* cubic ScWCr4 in #216, neutral Cr vacancy, 24-atom supercell, elemental reference states: PBEsol defect formation energy 3.14 eV
* KTiS2 in R3m, neutral K vacancy, 28-atom cell, from the pure elements: HSE06 (remark: doubtful: it includes the strain energy of another functional's geometry) defect formation energy 0.31 eV